Calculated properties

Crystal & Case & Theory & Mean static k value at fixed strain & Minimum principal static dielectric constant (clamped, constant strain) & Intermediate principal clamped static permittivity ε^S & Largest principal static relative permittivity ε^S \\
\hline
monoclinic (P21/c) HfO2 with Y on 12.5% of the cation sites and compensating vacancies on 3.12% of the O sites, with the dopants filling adjacent cation planes in turn, normal to the polar phase's a axis & stress-free, Hf28Y4O62 cell & r2SCAN+rVV10 & 16.8 & 14.2 & 17.6 & 18.7 \\